Computed values

Calculations on Na2KSbS2Se2 in No. 42 with WC (remark: doubtful: it includes the strain energy of another functional's geometry) yield an enthalpy of mixing ΔH_mix from the Fmm2 end members Na3SbS2Se2 and K3SbS2Se2 of -14.10 meV atom⁻¹.